At the HSE level, a C vacancy with added H near the interface of nitrided SiO2 on the polar faces of 4H-SiC (Si-face 4H-SiC(0001)/nitrided SiO2 interface 1, 3.8 Å on the 4H-SiC side) (remark: one site in one model; a metastable level; this method missed its lab check) shows an E_t − E_v (+3/+2), 4H-SiC of 0.75 eV and an E_t − E_v (+2/+1), 4H-SiC of 0.65 eV.